{"formula": "Ru(0001), with a quarter layer of O in hcp hollows (2×2)", "case": "C atom (bonded to 2 H, N and C; C-N 1.48 Å, C-C 1.54 Å) of intact adsorbed trimethyl(pyrrolidino)silane, coverage 0.99 per nm²", "xc": "r2SCAN on r2SCAN+rVV10 geometries", "remark": "the hole is probably overscreened in this small cell", "Bader charge of C (with the core hole, counting its charge) [e]": -0.75, "adsorbate's gain of Bader electrons with the core hole (which overstates the charge transfer)": 0.37}
{"formula": "amorphous SiO2 with a surface OH density of 4.1 nm⁻²", "case": "C atom (in C11H24N3Zr; bonded to H, 2 C and Zr; one of 5 alike) of reacted ZrCp(NMe2)3 (turned into C11H24N3Zr (with H from the slab, on O)), adsorbate coverage of 0.69 per nm²", "xc": "r2SCAN on r2SCAN+rVV10 geometries", "remark": "one small patch, and a learned potential made the glass; the surface is metastable, as it has a lower form; other products may be lower", "Bader charge of C (ground state) [e]": -0.16, "Bader charge of C (with the core hole, counting its charge) [e]": -1.27, "adsorbate's gain of Bader electrons with the core hole (which overstates the charge transfer)": 0.07, "range of the initial-state C 1s shifts over the like atoms (highest less lowest) [eV]": 0.10}